monoclinic NbK2Cl2Br4 (space group C2/m), at 0.5 GPa
functional: GGA-PBEsol
N(E) within ~0.2 eV of E_F: 0.957 states/eV per atom

monoclinic Ag5Sc (space group C2/m)
functional: HSE06 hybrid DFT
mean atomic volume: 18.3 Å³ per atom

tetragonal Pt3FeY2Si4 (space group P-4m2)
functional: HSE06 hybrid DFT
mean atomic volume: 16.4 Å³ per atom

monoclinic SnZnCu2S2Se2 (space group C2)
functional: PET-OMAD-S (machine-learned potential)
remark: without LO-TO splitting
highest-frequency Γ mode without LO–TO splitting: 317 1/cm

orthorhombic CoRuWSi3 (space group Pmm2)
functional: PET-OMat-S (machine-learned potential)
E_form: -0.24 eV per atom

cubic Pu4As3P (space group Pm-3m), +1.5% biaxial strain in the (001) plane
functional: HISS
remark: doubtful: the cells may be in different spin or electronic states, so their differences needn't come from the stated change
magnetic moment per atom: 2.49 μB per atom

tetragonal NiCo2Ta (space group I-4m2), +1.5% shear strain between [100] and [001]
functional: r2SCAN meta-GGA
N(E) within ~0.2 eV of E_F: 0.501 states/eV per atom
avg. Fermi velocity v_F: 3.761 10⁵ m/s
spin polarisation near the Fermi level: -33.92 %
maximum spin magnetic moment on a single atom: 1.411 Bohr magnetons
total energy per atom referenced to zero strain: 1.262 meV atom⁻¹
shear stress: 2.215 GPa

monoclinic Pt3CrTe8 (space group C2/m)
functional: r2SCAN+rVV10
magnetic moment per atom: 0.24 μB per atom

CsInZnF6 (space group P312)
functional: PET-MAD-S 1.6+D3(BJ) (machine-learned potential)
K_0: 36 GPa

tetragonal TiGeSe (space group P4/nmm), -0.5% uniaxial strain along [100]
functional: r2SCAN+rVV10
calculated E_g: 0.00 eV

rhombohedral Mg2AsBiO6 (space group R3)
functional: r2SCAN meta-GGA
mean atomic volume: 11.3 Å³ per atom

orthorhombic silver dicyanamide (space group Pnma), -1.5% biaxial strain in the (001) plane
functional: HSE06 hybrid DFT
calculated E_g: 4.69 eV

hexagonal TlPdSr (space group P-62m)
functional: GGA-PBEsol
volumetric mass density: 8.966 g cm⁻³
average distance from each atom to its closest neighbor: 2.996 Å
unit-cell parameter a: 7.860 Å
unit cell dimension c: 4.137 Å
mean bond length between the Tl site and its 12 nearest neighbours: 3.277 Å

tetragonal Fe2WCSn (space group P4/mmm), +1% biaxial strain in the (001) plane
functional: HSE06 hybrid DFT
N(E) within ~0.2 eV of E_F: 0.304 states/eV per atom
spin polarisation near the Fermi level: -78.95 %
maximum spin magnetic moment on a single atom: 2.490 Bohr magnetons

CsRbCu4As2 (space group Pmm2)
functional: WC
calculated E_g: 0.00 eV

monoclinic Au3AgSb (space group C2/c)
functional: GGA-PBEsol
E_form: 0.02 eV per atom